- hexagonal ruthenium (Ru) [No. 194], substitutional V solute on the Ru site at a coherent (101̄2) twin boundary: r2SCAN q_Bader(V), tighter site in the fault plane 1.14 e, dNN(V), tighter site in the fault plane 2.483 angstrom, Bader charge on V in the bulk-like region far from the fault 1.17 e, shortest bond length of V in the bulk-like region away from the fault 2.619 angstrom, relaxation volume far from the fault -0.4 Å3